{"compound": "TiVGe", "space_group": "P4/nmm", "method": "GGA-PBEsol", "remark": "without LO-TO splitting", "highest Γ-point phonon frequency [cm^-1]": 324}
{"compound": "SrCaPd₂Ga₂", "space_group": "P3̄m1", "system": "on the lattice of SrCaAu2Ga2", "method": "GGA-PBEsol", "remark": "without LO-TO splitting", "highest Γ-point phonon frequency [cm^-1]": 213}
{"compound": "Al2B4N3P3", "space_group": "C222", "system": "-1.5% uniaxial strain along [100]", "method": "r²SCAN", "remark": "without LO-TO splitting", "highest Γ-point phonon frequency [cm^-1]": 903}
{"compound": "Ag₃ScIn₂Te₆", "space_group": "C2", "method": "GGA-PBEsol", "remark": "without LO-TO splitting", "highest Γ-point phonon frequency [cm^-1]": 233}